Q: What does optB88-vdW//rev-vdW-DF2 give for MoO2Cl2 adsorbed on Si-terminated Mo3Si(110) precovered with 11.8 O per nm² (1.35 nm² cell) (remark: the same calculation in rev-vdW-DF2 missed its lab check on clean surfaces; the surface itself rearranges; the layer rearranges into a higher form than its reference, and a lower one may exist; it may split as it lands; the layer has a lower arrangement that the search missed)?
A: The adsorption energy (negative if bound) is -1.38 eV and the change in adsorption energy from the clean surface (positive if weaker) is 1.58 eV.

Task: estimate the r²SCAN result for Al migration by the interstitial mechanism in HfC (Fm-3m) (remark: not checked against measurements).
Answer: migration barrier (in all three dimensions) 2.25 eV and solution energy at the highest saddle (against bulk Al) 8.50 eV

Task: estimate the RPBE ΔSCF on r²SCAN+rVV10 geometries result for a C atom (in C3CoO3; bonded to O and Co, and to Si and Ti of the surface) of reacted Co(CO)3(NO) (split into C3CoO3 (on Si and Ti), N (on Si and Ti) and O (on Si and Ti)) on bare C54-TiSi2(001) (coverage 0.64 per nm²) (remark: not checked against measurements; the thin slab distorts; the surface is metastable, as it has a lower form; other products may be lower).
Answer: core-level C 1s binding-energy shift (relative to C bonded to O and Co in gaseous Co(CO)3(NO), after adding the adsorbate-free surface's work function) -4.45 eV

Task: estimate the DD-r²SCAN result for the boron–vacancy complex (B_Si–V_N) in Si2N2O (disilicon dinitride oxide) (Cmc2_1) (lowest formation energy configuration for each q) (remark: not checked against measurements).
Answer: lowest principal value of the elastic dipole (positive if it expands the crystal) (charge 0) -24.6 eV, middle principal value of the elastic dipole (positive if it expands the crystal) (charge 0) -9.0 eV and highest principal value of the elastic dipole (positive if it expands the crystal) (charge 0) 3.1 eV

Q: What does r²SCAN ΔSCF on r²SCAN+rVV10 geometries give for a surface Hf atom (bonded to 6 O, and to F of the adsorbate; 1.1 Å below the adsorbate-free surface's top heavy atom) beside reacted MoF6 (split into F4Mo (on Hf and O) and 2 × F (on Hf)) on bare monoclinic HfO2(001) (coverage 0.95 per nm²) (remark: its lab check passed, but had no case like this; the surface is metastable, as it has a lower form; other products may be lower; less sure for a transition metal in a compound)?
A: The core-level Hf 4f7/2 binding-energy shift (relative to the substrate's own line) is -0.02 eV, the initial-state part of the Hf 4f7/2 shift (relative to the substrate's own line) is -0.21 eV and the final-state (screening) part of the Hf 4f7/2 shift (relative to the substrate's own line) is 0.19 eV.

Task: estimate the r²SCAN+rVV10 result for a single Ru adatom on Ta(110) with Ge in a quarter of its top layer (remark: probably depends on the cell's size; the clean slab's structure differs between functionals; the added element's arrangement is assumed).
Answer: distance to the nearest Ta atom (at the easiest hop's saddle) 2.31 Å, height above the clean surface's outermost atom (at the easiest hop's saddle) 1.75 Å, Bader charge (at the easiest hop's saddle) -0.83 e and magnitude of its Hirshfeld spin moment (at the easiest hop's saddle) 0.00 μB

Q: What does RPBE//rev-vdW-DF2 give for the reaction Al(iPr-amd)I* → AlI* + iPr-amd* on Al-terminated NiAl(100) (iPr-amd: N,N'-diisopropylacetamidinate) (remark: this method puts whole depositions too far uphill)?
A: The reaction energy (each species adsorbed separately) is -1.16 eV.

Task: estimate the HSE06 on r²SCAN geometries result for an In atom (bonded to 5 O; 3.93 Å from the defect) at an O vacancy (charge 0; the missing O was bonded to 2 In and 2 Zn; nearest metals In at 1.5 Å, Zn at 1.9 Å, Zn at 2.4 Å, In at 2.5 Å and Zn at 2.9 Å) in amorphous indium zinc oxide with an atomic In:Zn ratio of 1:2 (remark: such values missed their lab check, which had only other elements; a learned potential made the glass; includes a lasting rearrangement of the glass).
Answer: quadrupole coupling C_Q of ¹¹⁵In 107 MHz